## AuAsTe4 (C2/m), (010)-oriented surface, film thickness 4.2 Å
MGGAC results
WF: 4.5 eV

## BaRh2In (R-3m), (11-20)-oriented surface, film thickness 4.6 Å
DFT-PBEsol results
WF: 3.8 eV

## Mg3La, thin (0001)-oriented layer, about 8 Å thick, with calcium in place of the outermost lanthanum
DFT-r2SCAN results
WF: 3.4 eV

## Mg3Y3Zn2Al (P-62m), (10-10)-oriented surface, film thickness 6.6 Å
HISS results
WF: 3.1 eV

## AuCuIn4 (P4/mmm), (101) surface, 3.7 Å film
WC results
WF: 3.9 eV

## Ag2CuAl2 (R-3m), (10-11)-oriented surface, film thickness 7.4 Å
DFT-PBEsol results
WF: 4.3 eV

## BaMgAu2, thin (11-20)-oriented layer, approximately 14 Å thick, indexed in the unit cell of the ordered structure
HSE12 results
WF: 3.1 eV

## Pt2Cu, thin (0001)-oriented layer, about 13 Å thick, with gold in place of the outermost platinum
DFT-PBEsol results
remark: doubtful
WF: 5.1 eV

## Ir5Pt (Cmmm), (100)-oriented surface, film thickness 7.7 Å
MS0 results
WF: 5.7 eV

## SrAu2AgGe (Imm2), (100)-oriented surface, film thickness 8.8 Å
AM05 results
WF: 3.5 eV

## RuIn3 (P4_2/mnm), (100)-oriented surface, film thickness 10.5 Å
vdW-DF2 results
WF: 4.0 eV

## TaAs2, thin (101)-oriented layer, about 10 Å thick, with germanium in place of the outermost arsenic
DFT (LDA) results
WF: 4.8 eV

## ZrNi5Al4 (P4/mmm), (110)-oriented surface, film thickness 6.1 Å
DFT (LDA) results
WF: 4.3 eV

## Fe2Co2PtNi (P-3m1), (10-10) surface, 10.5 Å film
DFT-PBEsol results
WF: 4.3 eV

## W3GeSi5 (I4mm), (110) surface, 4.6 Å film
optB88-vdW results
WF: 4.6 eV

## Ir8Pt (I4/mmm), (101)-oriented surface, film thickness 13.9 Å
DFT-HSE06 results
WF: 5.3 eV

## Zr2In (P6_3/mmc), (10-10)-oriented surface, film thickness 8.7 Å
DFT-HSE06 results
WF: 3.8 eV

## MgRuCoGe (F-43m), (110)-oriented surface, film thickness 10.4 Å
DFT-PBEsol results
WF: 4.3 eV

## BaSrPdAg (F-43m), (110)-oriented surface, film thickness 16.2 Å
DFT-PBEsol results
WF: 2.2 eV

## BaAgCuSb2 (P4/nmm), (100)-oriented surface, film thickness 9.4 Å
r²SCAN+D3(BJ) results
WF: 3.9 eV

## Sc2Ni2Zn (Immm), (010)-oriented surface, film thickness 10.2 Å
DFT-PBEsol results
WF: 4.0 eV

## VNi3 (Pmmn), (100)-oriented surface, film thickness 6.1 Å
DFT (LDA) results
WF: 5.1 eV

## MoNi2, thin (001)-oriented layer, approximately 8 Å in thickness, {0001}-oriented with respect to the parent hexagonal axes
GAM results
WF: 4.7 eV

## TiNb2CN2 (I4/mmm), (110)-oriented surface, film thickness 6.5 Å
EV93 results
WF: 2.5 eV

## Mg2Zn3Al2, (010) film, about 10 Å thick (on the ordered crystal's own axes)
HISS results
WF: 4.2 eV

## CoAgCu4 (P4mm), (110)-oriented surface, film thickness 7.3 Å
r²SCAN+rVV10 results
WF: 4.5 eV

## AuCuSn2 (R-3), (11-20)-oriented surface, film thickness 7.3 Å
r²SCAN+SOC results
WF: 4.4 eV

## Ba4Ag2N, (010) film, about 12 Å thick (on the ordered crystal's own axes), with Pb for the outermost Ba
DFT-HSE06 results
WF: 2.9 eV

## Fe3CoPt4 (P4/mmm), (110)-oriented surface, film thickness 3.8 Å
DFT-r2SCAN results
WF: 5.0 eV

## HfPd2Ag (P4/mmm), (110)-oriented surface, film thickness 4.8 Å
DFT-HSE06 results
remark: doubtful
WF: 4.1 eV

## NbPdZn2 (P4/mmm), (110) surface, 4.1 Å film
rMS-RPBEl results
WF: 4.2 eV

## Ni2AlP (P2_1/c), (010)-oriented surface, film thickness 8.2 Å
DFT-PBEsol results
WF: 4.7 eV